SiClF2 adsorbed on Ni/Si-terminated NiSi(111) | rev-vdW-DF2 | net Bader charge on the adsorbate: -0.29 e | work function change on adsorption (one adsorbate per 1.16 nm²): 0.43 eV | highest harmonic wavenumber of the adsorbate: 886 cm-1
C₂H₄ on a free-standing MoS₂ monolayer, coverage 0.72 per nm², intact | r2SCAN+rVV10 | net Bader charge on the adsorbate: 0.01 e | vacuum level shift on adsorption: -0.04 eV
SiH(NMe2)3 adsorbed on fluorinated monoclinic HfO2(-111), with 18.3 F per nm², coverage 0.76 per nm², intact | r2SCAN+rVV10 (remark: the surface is metastable, as it has a lower form; a bond of the surface opens) | net Bader charge on the adsorbate: 0.31 e | vacuum level shift on adsorption: -2.84 eV
MoO2(CH3C(O)CHC(CH2)O)(acac) adsorbed on Mo(321), acac: acetylacetonate | rev-vdW-DF2 | net Bader charge on the adsorbate: -4.19 e | work function change on adsorption (one adsorbate per 1.67 nm²): -0.26 eV | highest harmonic wavenumber of the adsorbate: 3072 cm-1
pyridine adsorbed on α-cristobalite SiO2(101) with 4.9 single silanols per nm², coverage 0.61 per nm², intact | r2SCAN+rVV10 | net Bader charge on the adsorbate: 0.09 e | vacuum level shift on adsorption: -0.40 eV
ClF₃ on the rutile TiO₂ (110) surface, bare, coverage 0.87 per nm², intact | r2SCAN+rVV10 (remark: at best metastable, as a reacted form is lower in r2SCAN+rVV10) | net Bader charge on the adsorbate: -0.08 e | vacuum level shift on adsorption: -0.17 eV
RuO₄ adsorbed on the clean TiN(100) surface, coverage 0.86 per nm², intact | r2SCAN+rVV10 (remark: partly dissociated, with a bond stretched by over 18%) | net Bader charge on the adsorbate: -2.63 e | work function change on adsorption: 1.77 eV
atomic H adsorbed on Ir(111), with a quarter layer of O in fcc hollows (2×2), coverage 0.98 per nm² | r2SCAN+rVV10 | net Bader charge on the adsorbate: -0.06 e | work function change on adsorption: 0.04 eV | magnitude of the adsorbate's Hirshfeld spin moment: 0.00 μB
Hf(HBr)NBr3 adsorbed on Hf/N-terminated HfN(100) | rev-vdW-DF2 (remark: the program warned about an electronic state) | net Bader charge on the adsorbate: -1.40 e | work function change on adsorption (one adsorbate per 1.03 nm²): 0.57 eV | highest harmonic wavenumber of the adsorbate: 2463 cm-1
H₂S on a free-standing WSe₂ monolayer, coverage 0.66 per nm², intact | r2SCAN+rVV10 | net Bader charge on the adsorbate: -0.01 e | vacuum level shift on adsorption: -0.04 eV
MeNH2 adsorbed on hydroxylated monoclinic ZrO2(-111), with 4.5 bridging OH per nm², coverage 0.75 per nm², intact | r2SCAN+rVV10 (remark: a bond of the surface opens) | net Bader charge on the adsorbate: 0.08 e | vacuum level shift on adsorption: -0.28 eV
TiCl₄ on GaN(0001) with Cl:top-Ga = 3:4, coverage 0.95 per nm², intact | r2SCAN+rVV10 (remark: the slab has an unscreened polarization field) | net Bader charge on the adsorbate: 0.00 e | vacuum level shift on adsorption: 0.00 eV